First-principles data

We ran RPBE//rev-vdW-DF2 on adsorbed Si₂H₆ on Si-terminated TaSi₂(101̄2) carrying 9.2 pre-adsorbed Cl per nm² (in-plane cell area 1.53 nm²) (remark: may include a further rebuilding of the surface; the layer is metastable; a rough estimate, and no saddle) and found that its energy for the molecule to squeeze through the adlayer, with the gas-phase molecule as zero is 2.55 eV. We ran rev-vdW-DF2 on Ru(EtCp)(dmpd) adsorbed on Ru(10-15) precovered with 5.9 NH per nm² (1.69 nm² cell, dmpd: 2,4-dimethylpentadienyl) (remark: the search may have missed a lower arrangement of the layer; a rough estimate, and no saddle; the path's top lies elsewhere) and found that its energy for the molecule to squeeze through the adlayer, with the gas-phase molecule as zero is 0.75 eV. When SiH3CH3 adsorbed on Si-terminated NbSi2(10-12) precovered with 9.1 Cl per nm² (1.53 nm² cell) is calculated with RPBE//rev-vdW-DF2 (remark: the layer has a lower arrangement that the search missed; the search may have missed a lower arrangement of the layer; may include a further rebuilding of the surface; a rough estimate, and no saddle), the energy for the molecule to squeeze through the adlayer, with the gas-phase molecule as zero is 1.67 eV. We ran r2SCAN+rVV10//rev-vdW-DF2 on Si2H6 adsorbed on Si-terminated C54-TiSi2(111) precovered with 3.9 (Cp) per nm² (in-plane cell area 1.82 nm²) (remark: the layer has a lower arrangement that the search missed; a rough estimate, and no saddle) and found that its energy for the molecule to squeeze through the adlayer, with the gas-phase molecule as zero is 0.72 eV. We ran r2SCAN+rVV10//rev-vdW-DF2 on adsorbed Zn(C₂H₅)₂ on Mo(110) with preadsorbed Cl at 8.0 atoms/nm² (in-plane cell area 1.12 nm²) (remark: a rough estimate, and no saddle) and found that its energy for the molecule to squeeze through the adlayer, with the gas-phase molecule as zero is 0.10 eV. We ran rev-vdW-DF2 on AlH(CH₃)₂ adsorbed on the Al/Ni-terminated (110) surface of NiAl precovered with 3.0 Me-amd per nm² (1.64 nm² cell, Me-amd: N,N'-dimethylacetamidinate) (remark: a rough estimate, and no saddle) and found that its energy for the molecule to squeeze through the adlayer, with the gas-phase molecule as zero is 0.16 eV. When AlH(CH₃)₂ adsorbed on (110)-oriented, Al/Co-terminated CoAl after prior adsorption of 6.6 CH₃ per nm² (in-plane cell area 0.91 nm²) is calculated with optB88-vdW//rev-vdW-DF2 (remark: a rough estimate, and no saddle), the energy for the molecule to squeeze through the adlayer, with the gas-phase molecule as zero is 0.23 eV. We ran RPBE//rev-vdW-DF2 on CoCp(CO)2 adsorbed on Co/Si-terminated CoSi(100) precovered with 5.1 I per nm² (in-plane cell area 1.56 nm²) (remark: a rough estimate, and no saddle) and found that its energy for the molecule to squeeze through the adlayer, with the gas-phase molecule as zero is 3.05 eV.